Computed values

## amorphous HfO2 on amorphous InGaZn4O7, O atom (bonded to 2 Zn at 2.02 to 2.04 Å and 2 Hf at 2.11 to 2.20 Å; 0.6 Å into the amorphous InGaZn4O7 from the interface) in a stack
HSE06 results
remark: one small model of the interface
oxygen partial atomic charge (IAO scheme, ground state): -1.05 e

## the gas-phase dissociation GaMe2Et → GaMeEt + CH3
B2GP-PLYP-D3(BJ)//ωB97X-D3(BJ) results
remark: not checked against measurements
bond dissociation energy D_0: 3.15 eV